Compound	Space group	Case	Theory	min. optical phonon freq. at Γ (imag. as negative) [cm⁻¹]
rhombohedral Ru3PtAl4	R-3m, #166	-	PET-OMat-S (machine-learned potential)	123.2
hexagonal KTaSe2	P6_3/mmc, #194	-	MACE-MPA-0 (machine-learned potential)	28.79
orthorhombic C5H10CdN4O4S2	P2_12_12_1, #19	at 4 GPa	CHGNet 0.3.0+D3(BJ) (machine-learned potential)	22.52
AlSe	-	isolated sheet, +1% biaxial strain in its plane	DFT-PBEsol	57.90
monoclinic Cu8Ti3	C2/m, #12	-	EAM (force field)	66.44
Li2MgY3S6	C2/m	-	DFT-PBEsol	103.7
rhombohedral ZnSnO3	R32, #155	-	DFT (LDA)	121.4
trigonal Au3InBi	P3m1, #156	-	PET-OMat-S (machine-learned potential)	27.58